Task: estimate the DFT (r2SCAN) result for BaSrMgTeO6 (F-43m).
Answer: 1D u_rms(Ba) at 0 K 0.033 Å, 1D u_rms(Sr) at 0 K 0.044 Å, 1D u_rms(Mg) at 0 K 0.050 Å, 1D u_rms(Te) at 0 K 0.027 Å and 1D u_rms(O) at 0 K 0.060 Å

Task: estimate the r²SCAN+rVV10 result for ordered Hg0.25Cd0.75S (P-43m).
Answer: 1D u_rms(Hg) at 0 K 0.047 Å, 1D u_rms(Cd) at 0 K 0.048 Å and 1D u_rms(S) at 0 K 0.054 Å

Q: What does r²SCAN+rVV10 give for BaSb3 (C2/m)?
A: The 1D u_rms(Ba) at 0 K is 0.042 Å and the 1D u_rms(Sb) at 0 K is 0.043 Å.

Q: What does r²SCAN+rVV10 give for neodymium selenide (NdSe2) (P2_1/c)?
A: The 1D u_rms(Nd) at 0 K is 0.036 Å and the 1D u_rms(Se) at 0 K is 0.042 Å.

Q: What does r²SCAN+U give for Sr3AcMn2O8 (Amm2)?
A: The 1D u_rms(Sr) at 0 K is 0.039 Å, the 1D u_rms(Mn) at 0 K is 0.035 Å, the 1D u_rms(Ac) at 0 K is 0.028 Å and the 1D u_rms(O) at 0 K is 0.059 Å.

Q: What does DFT (r2SCAN) give for rhombohedral CaUO4?
A: The 1D u_rms(Ca) at 0 K is 0.046 Å, the 1D u_rms(U) at 0 K is 0.025 Å and the 1D u_rms(O) at 0 K is 0.055 Å.

Task: estimate the DFT (r2SCAN) result for Ta2Co2AlSb (I-42d).
Answer: 1D u_rms(Ta) at 0 K 0.027 Å, 1D u_rms(Co) at 0 K 0.035 Å, 1D u_rms(Al) at 0 K 0.046 Å and 1D u_rms(Sb) at 0 K 0.030 Å

Q: What does DFT (r2SCAN) give for CoSbS (P2_13)?
A: The 1D u_rms(Co) at 0 K is 0.037 Å, the 1D u_rms(Sb) at 0 K is 0.032 Å and the 1D u_rms(S) at 0 K is 0.045 Å.

Task: estimate the r²SCAN+U result for FeSO4 (Pnma).
Answer: 1D u_rms(Fe) at 0 K 0.046 Å, 1D u_rms(S) at 0 K 0.040 Å and 1D u_rms(O) at 0 K 0.060 Å

Q: What does DFT (r2SCAN) give for niobium phosphide (NbP) (P-6m2)?
A: The 1D u_rms(Nb) at 0 K is 0.031 Å and the 1D u_rms(P) at 0 K is 0.043 Å.

Q: What does DFT (r2SCAN) give for Sc4Co7Ge6 (Im-3m)?
A: The 1D u_rms(Sc) at 0 K is 0.044 Å, the 1D u_rms(Co) at 0 K is 0.039 Å and the 1D u_rms(Ge) at 0 K is 0.037 Å.

Task: estimate the r²SCAN+rVV10 result for cesium bismuth copper sulfide (CsBi2CuS4) (Cmc2_1).
Answer: 1D u_rms(Cs) at 0 K 0.046 Å, 1D u_rms(Bi) at 0 K 0.038 Å, 1D u_rms(Cu) at 0 K 0.056 Å and 1D u_rms(S) at 0 K 0.058 Å

Q: What does DFT (r2SCAN) give for calcium gold arsenide (Ca2AuAs) (Fm-3m)?
A: The 1D u_rms(Ca) at 0 K is 0.055 Å, the 1D u_rms(Au) at 0 K is 0.045 Å and the 1D u_rms(As) at 0 K is 0.047 Å.

Task: estimate the r²SCAN+rVV10 result for TbH2Br (R-3m).
Answer: 1D u_rms(Tb) at 0 K 0.032 Å, 1D u_rms(H) at 0 K 0.135 Å and 1D u_rms(Br) at 0 K 0.044 Å

Q: What does DFT (r2SCAN) give for zincblende MgS?
A: The 1D u_rms(Mg) at 0 K is 0.060 Å and the 1D u_rms(S) at 0 K is 0.054 Å.

Q: What does r²SCAN+rVV10 give for Mg2Al2Se4S (P-3m1)?
A: The 1D u_rms(Mg) at 0 K is 0.061 Å, the 1D u_rms(Al) at 0 K is 0.053 Å, the 1D u_rms(Se) at 0 K is 0.044 Å and the 1D u_rms(S) at 0 K is 0.053 Å.

Q: What does DFT (r2SCAN) give for PbB4O7 (Pmn2_1)?
A: The 1D u_rms(Pb) at 0 K is 0.034 Å, the 1D u_rms(B) at 0 K is 0.048 Å and the 1D u_rms(O) at 0 K is 0.049 Å.

Q: What does r²SCAN+rVV10 give for gallium selenide (Ga2Se5) (I4/m)?
A: The 1D u_rms(Ga) at 0 K is 0.045 Å and the 1D u_rms(Se) at 0 K is 0.044 Å.

Task: estimate the DFT (r2SCAN) result for RbEuO2 (R-3m).
Answer: 1D u_rms(Rb) at 0 K 0.048 Å, 1D u_rms(Eu) at 0 K 0.032 Å and 1D u_rms(O) at 0 K 0.061 Å

Q: What does DFT (r2SCAN) give for marcasite-type RuSb2?
A: The 1D u_rms(Ru) at 0 K is 0.032 Å and the 1D u_rms(Sb) at 0 K is 0.032 Å.

Q: What does DFT (r2SCAN) give for L12 ScAl3 (Pm-3m)?
A: The 1D u_rms(Sc) at 0 K is 0.041 Å and the 1D u_rms(Al) at 0 K is 0.052 Å.

Task: estimate the DFT (r2SCAN) result for ordered Hf0.5Ti0.5O2 (P-1).
Answer: 1D u_rms(Hf) at 0 K 0.028 Å, 1D u_rms(Ti) at 0 K 0.038 Å and 1D u_rms(O) at 0 K 0.054 Å

Task: estimate the DFT (r2SCAN) result for copper magnesium tin sulfide (Cu2MgSn3S8) (R-3m).
Answer: 1D u_rms(Cu) at 0 K 0.056 Å, 1D u_rms(Mg) at 0 K 0.058 Å, 1D u_rms(Sn) at 0 K 0.037 Å and 1D u_rms(S) at 0 K 0.049 Å

Q: What does DFT (r2SCAN) give for CaAgTeF (P4/nmm)?
A: The 1D u_rms(Ag) at 0 K is 0.049 Å, the 1D u_rms(Ca) at 0 K is 0.054 Å, the 1D u_rms(Te) at 0 K is 0.040 Å and the 1D u_rms(F) at 0 K is 0.065 Å.

Q: What does DFT (r2SCAN) give for Ag6MnGeS8 (F-43m)?
A: The 1D u_rms(Ag) at 0 K is 0.056 Å, the 1D u_rms(Mn) at 0 K is 0.049 Å, the 1D u_rms(Ge) at 0 K is 0.044 Å and the 1D u_rms(S) at 0 K is 0.057 Å.

Task: estimate the DFT (r2SCAN) result for scandium indium sulfide (ScIn3S6) (R3).
Answer: 1D u_rms(Sc) at 0 K 0.049 Å, 1D u_rms(In) at 0 K 0.041 Å and 1D u_rms(S) at 0 K 0.052 Å

Task: estimate the r²SCAN+rVV10 result for CuCd2GaSe4 (I-42m).
Answer: 1D u_rms(Cu) at 0 K 0.056 Å, 1D u_rms(Cd) at 0 K 0.047 Å, 1D u_rms(Ga) at 0 K 0.045 Å and 1D u_rms(Se) at 0 K 0.044 Å

Q: What does r²SCAN+rVV10 give for beta-BeI2?
A: The 1D u_rms(Be) at 0 K is 0.074 Å and the 1D u_rms(I) at 0 K is 0.046 Å.

Task: estimate the DFT (r2SCAN) result for YCuZnP2 (P3m1).
Answer: 1D u_rms(Y) at 0 K 0.038 Å, 1D u_rms(Cu) at 0 K 0.050 Å, 1D u_rms(Zn) at 0 K 0.046 Å and 1D u_rms(P) at 0 K 0.047 Å

Task: estimate the DFT (r2SCAN) result for barium magnesium hydride (Ba6Mg7H26) (Immm).
Answer: 1D u_rms(Ba) at 0 K 0.040 Å, 1D u_rms(Mg) at 0 K 0.059 Å and 1D u_rms(H) at 0 K 0.147 Å

Task: estimate the DFT (r2SCAN) result for RbNa2BO3 (Pmmn).
Answer: 1D u_rms(Rb) at 0 K 0.050 Å, 1D u_rms(Na) at 0 K 0.062 Å, 1D u_rms(B) at 0 K 0.055 Å and 1D u_rms(O) at 0 K 0.065 Å

Q: What does DFT (r2SCAN) give for Sc2TeO6 (P321)?
A: The 1D u_rms(Sc) at 0 K is 0.041 Å, the 1D u_rms(Te) at 0 K is 0.028 Å and the 1D u_rms(O) at 0 K is 0.054 Å.